{"compound": "KAsIF3", "space_group": "P-1, #2", "method": "r2SCAN", "hole mass (at 23° from a) [m_e]": 2.4, "hole mass (at 8° from b) [m_e]": 4.6}
{"compound": "RbBeScSe3", "space_group": "P21/m", "method": "r²SCAN+rVV10", "hole mass (along b) [m_e]": 0.25, "hole mass (at 7° from a) [m_e]": 3.9, "hole mass (at 7° from the normal to the ab plane) [m_e]": 19}
{"compound": "(BIBr2)(BI3)", "space_group": "Pm, #6", "method": "r²SCAN+rVV10", "hole mass (at 4° from a) [m_e]": 1.1, "hole mass (at 4° from the normal to the ab plane) [m_e]": 1.4}
{"compound": "Ruddlesden-Popper Ba4Zr3S10", "space_group": "I4/mmm, #139", "method": "r²SCAN+rVV10", "hole mass (in the ab plane) [m_e]": 1.6, "hole mass (along c) [m_e]": 2.2}
{"compound": "Ba5SnS6", "space_group": "C2/m, #12", "method": "r²SCAN+rVV10", "hole mass (at 35° from c) [m_e]": 1.0, "hole mass (at 35° from the normal to the bc plane) [m_e]": 4.2, "hole mass (along b) [m_e]": 29}
{"compound": "Cs4KH3F2", "space_group": "Immm, #71", "method": "r²SCAN+rVV10", "hole mass (along b) [m_e]": 0.94, "hole mass (along a) [m_e]": 1.2}
{"compound": "Tl2MnTe3O12", "space_group": "R-3m, #166", "method": "r2SCAN", "hole mass (in the ab plane) [m_e]": 7.4, "hole mass (along c) [m_e]": 2.8}
{"compound": "Sr6Br5Cl7", "space_group": "Amm2, #38", "method": "r²SCAN+rVV10", "hole mass (along c) [m_e]": 3.0, "hole mass (along b) [m_e]": 4.4, "hole mass (along a) [m_e]": 4.9}